First-principles data

r2SCAN+D3(BJ) predicts that GaPSe4 in P-42c has a heat of formation of -0.34 eV per atom.
PBEsol gives Cd2Sn3O8 in C2/m (at 1.5 GPa) (remark: without LO-TO splitting) a highest phonon wavenumber at q = 0 (without LO–TO splitting) of 641 cm⁻¹.
PBEsol gives V5Zn in Cmmm (remark: without LO-TO splitting) a highest phonon wavenumber at q = 0 (without LO–TO splitting) of 301 cm⁻¹.
TASK predicts that CoAl4As4Se in R3m has a maximum local spin moment of 2.497 Bohr magnetons.
PET-OMat-S (machine-learned potential) predicts that Na3Sr3Zn3BiAs2 in Imm2 has a V/N of 27.2 Å³ per atom.
r2SCAN predicts that BiPS2I2 in Pm (remark: doubtful) has a mh* (harmonic average over directions) of 0.824 m0.
PBEsol predicts that V3Ta2WC6 in P4mm (remark: without LO-TO splitting) has a highest phonon wavenumber at q = 0 (without LO–TO splitting) of 761 cm⁻¹.
SevenNet-0+D3(BJ) (machine-learned potential) predicts that YInO3 in Cm has a highest zone-center phonon frequency of the computed cell of 598.8 cm⁻¹ and an alloy formation enthalpy from the C2/m parent compounds Y2O3 and In2O3 of 12.33 meV per atom.